First-principles data

1. monoclinic MoO5Te (space group Cc): r2SCAN electrons per atom (filled shells, O 2p) 4.8, band centre from the valence band top (filled shells, O 2p) -2.69 eV
2. monoclinic La6Sb5S (space group C2/m): r²SCAN+rVV10 electrons per atom (filled shells, La 5d) 2.0, electrons per atom (filled shells, La 4f) 0.2, band centre from the Fermi level (filled shells, La 4f) -1.78 eV, electrons per atom (filled shells, Sb 5s) 1.5, band centre from the Fermi level (filled shells, Sb 5s) -8.97 eV, electrons per atom (filled shells, Sb 5p) 3.7
3. orthorhombic potassium yttrium borohydride (KY(BH4)4) (space group Cmcm): r2SCAN electrons per atom (filled shells, H 1s) 0.9, band centre from the valence band top (filled shells, H 1s) -1.96 eV
4. La2YFe9 (space group R-3m): r2SCAN electrons per atom (filled shells, La 5d) 2.8, band centre from the Fermi level (filled shells, La 5d) -2.16 eV, electrons per atom (filled shells, La 4f) 0.2, band centre from the Fermi level (filled shells, La 4f) -1.49 eV, electrons per atom (filled shells, Y 4d) 2.2, band centre from the Fermi level (filled shells, Y 4d) -2.43 eV
5. LiYPaSe4 (space group Imma): r²SCAN+rVV10 electrons per atom (filled shells, Y 4d) 1.7, electrons per atom (filled shells, Pa 6d) 2.4, electrons per atom (filled shells, Pa 5f) 1.8, band centre from the valence band top (filled shells, Pa 5f) -1.01 eV, electrons per atom (filled shells, Se 4p) 4.6, band centre from the valence band top (filled shells, Se 4p) -3.05 eV
6. monoclinic ThLi2S3 (space group C2/m): r2SCAN electrons per atom (filled shells, Th 6d) 2.3, electrons per atom (filled shells, Th 5f) 0.7, band centre from the valence band top (filled shells, Th 5f) -0.90 eV, electrons per atom (filled shells, S 3p) 4.8, band centre from the valence band top (filled shells, S 3p) -1.35 eV
7. monoclinic OsTl2Cl4F2 (space group C2/m): r²SCAN+rVV10 electrons per atom (filled shells, Cl 3p) 5.3, band centre from the valence band top (filled shells, Cl 3p) -3.41 eV, electrons per atom (filled shells, F 2p) 5.5, band centre from the valence band top (filled shells, F 2p) -5.25 eV
8. rhombohedral Sc2GeN (space group R-3m): r2SCAN electrons per atom (filled shells, Sc 3d) 1.7, band centre from the Fermi level (filled shells, Sc 3d) -2.87 eV, electrons per atom (filled shells, Ge 4s) 1.5, band centre from the Fermi level (filled shells, Ge 4s) -8.52 eV, electrons per atom (filled shells, Ge 4p) 3.0, band centre from the Fermi level (filled shells, Ge 4p) -2.63 eV